Simulation summary

crystal	method	remark	log10 of the forward rate constant in s⁻¹ (200 °C)	log10 of the forward rate constant in s⁻¹ (300 °C)	log10 of the forward rate constant in s⁻¹ (400 °C)	log10 of the backward rate constant in s⁻¹ (300 °C, per site at unit coverages)	log10 of the reaction probability per collision from the gas (300 °C)
CH3CH2I* dissociation to CH2CH2I* + H* at the (111) surface of nickel	harmonic transition-state theory on RPBE//rev-vdW-DF2	further bonds break past the saddle	1.1	3.1	4.6	10.0	-12.0